Calculated properties

## Ni4AuIn in F-43m, cubic
PBEsol+SOC results
remark: not the ground state; doubtful
density of states within about 0.4 eV of the Fermi energy: 1.075 states/eV per atom

## Zr6GaBi in Pm-3
r2SCAN+SOC results
density of states within about 0.4 eV of the Fermi energy: 1.150 states/eV per atom

## TiNbFe4 in F-43m, cubic, neutral Fe on the Nb site (Fe_Nb), 24 atoms per supercell
r2SCAN+rVV10 results
remark: doubtful
density of states within about 0.4 eV of the Fermi energy: 0.778 states/eV per atom
spin polarization P close to the Fermi level: -3.94 %
total magnetization of the cell: 33.7 Bohr magnetons
largest local magnetic moment (spin contribution): 3.196 Bohr magnetons

## Co2Al5 in P6_3/mmc, hexagonal, Ru dopant on a Co site (Ru_Co) (12-fold site), 1 of 8 replaced
revTPSS results
density of states within about 0.4 eV of the Fermi energy: 0.353 states/eV per atom

## Cu6BiO8 in Fm-3m, neutral C interstitial, 30-atom cell
HSE12 results
density of states within about 0.4 eV of the Fermi energy: 0.285 states/eV per atom

## Sr5Au2Sn5 in C2/m, monoclinic, neutral Sr vacancy (V_Sr) (next to 1 Au, 8 Sn and 5 Sr), 36 atoms per supercell
DFT (PBEsol) results
density of states within about 0.4 eV of the Fermi energy: 0.593 states/eV per atom

## CaLaSe2 in P4/mmm, tetragonal
PBEsol+D3 results
density of states within about 0.4 eV of the Fermi energy: 0.337 states/eV per atom
VRH shear modulus G: 37.21 GPa
Young's modulus (Voigt–Reuss–Hill average): 94.50 GPa
elastic constant C11: 116.4 GPa
elastic constant C12: 75.03 GPa
elastic constant C13: 16.39 GPa

## Pd2Au2Al in I4/mmm, Sn substituting for Al, 1 in 5
DFT (PBEsol) results
density of states within about 0.4 eV of the Fermi energy: 0.320 states/eV per atom

## AgBiSTe in P4/nmm, tetragonal, Sn dopant on a Bi site (Sn_Bi), 1 of 8 replaced
DFT (r2SCAN) results
density of states within about 0.4 eV of the Fermi energy: 0.379 states/eV per atom

## PdAg8 in I4/mmm, tetragonal, neutral Ag vacancy (V_Ag) (next to 10 Ag and 2 Pd), 27 atoms per supercell
DFT (r2SCAN) results
density of states within about 0.4 eV of the Fermi energy: 0.240 states/eV per atom

## Hf2Ge in I4/mcm, tetragonal, Pd dopant on a Ge site (Pd_Ge), doped with 25% palladium
DFT (r2SCAN) results
density of states within about 0.4 eV of the Fermi energy: 0.641 states/eV per atom

## Ti2SiN in P6_3/mmc, hexagonal, neutral Ti vacancy (V_Ti), 32 atoms per supercell
HISS results
density of states within about 0.4 eV of the Fermi energy: 0.315 states/eV per atom

## Cr8B3C in C2
DFT (r2SCAN) results
density of states within about 0.4 eV of the Fermi energy: 0.750 states/eV per atom
mixing energy relative to Cr2B and Cr2C in the Fddd structure: -13.66 meV/atom

## CoAgAl3 in P3m1, trigonal, Sn dopant on an Al site (Sn_Al) (8-fold site), 1 of 18 replaced
GAM results
density of states within about 0.4 eV of the Fermi energy: 0.332 states/eV per atom

## TaWV2Se8 in Imm2, orthorhombic
DFT-LDA results
density of states within about 0.4 eV of the Fermi energy: 0.621 states/eV per atom
spin polarization P close to the Fermi level: -2.81 %
largest local magnetic moment (spin contribution): 0.388 Bohr magnetons

## CaV2O4 in Cmcm, orthorhombic, Ni dopant on a vanadium site (Ni_V), 1 of 12 replaced
DFT (r2SCAN) results
remark: doubtful
density of states within about 0.4 eV of the Fermi energy: 0.352 states/eV per atom
spin polarization P close to the Fermi level: 81.01 %
total magnetization of the cell: 19.12 Bohr magnetons
largest local magnetic moment (spin contribution): 1.655 Bohr magnetons